With r2SCAN+rVV10, we obtain for LiIrGa2 [Fm-3m] a modulus of elasticity in shear of 45 GPa and an elastic modulus of 121 GPa.
Calculations on a (1 0 0) slab of LiTl11Pa4F32 [Amm2] with r2SCAN meta-GGA yield a surface formation energy of 0.19 J/m2.
With r2SCAN meta-GGA, we obtain for a (10-14) slab of Ti3WC4 [R-3m] a work function φ of 4.10 eV.
With r2SCAN+U, we obtain for VBO4 [P3121] a net magnetization of 0.00 μB per atom.
With HSE06 hybrid DFT, we obtain for Mg5(HAsO4)2(AsO4)2·10H2O [P-1] a net magnetization of 0.00 μB per atom.
Calculations on Be5CN2 [P6_3mc] with r2SCAN meta-GGA yield a theoretical density of 2.57 g/cm3, an E_compound − E_competing phases of 79 meV per atom and an atomization energy per atom of 5.30 eV per atom.
Calculations on a (1 1 0) slab of PrRu2B2 [Fddd] with r2SCAN meta-GGA yield a work function φ of 4.32 eV.
Calculations on CaFeTeO6 [P312] with r2SCAN+U yield a volume of 12.7 Å^3/atom.